## Na$_{4}$Ga$_{2}$S$_{5}$ (P2$_{1}$/c)
DFT (r2SCAN) results
formation energy: -1.2 eV per atom

## CoAuGe$_{2}$ (R-3m)
DFT (r2SCAN) results
formation energy: 0.1 eV per atom